Crystal	Symmetry	System	Functional	Remark	A_iso(⁶⁹Ga) [MHz]	Dipolar hyperfine coupling T(⁶⁹Ga) (A∥ = A_iso + 2T) [MHz]
wurtzite GaN	P63mc	Fe on Ga's site next to interstitial N, charge +1, spin 5/2, about C1 symmetry, nucleus: Ga with 4 N at 1.89 to 2.09 Å, 3.48 Å from the atom with the most spin	PBEsol on HSE06 geometries	a state with opposed spins is lower; not HSE06's ground state; the isotropic part lacks core polarization	17.2	3.34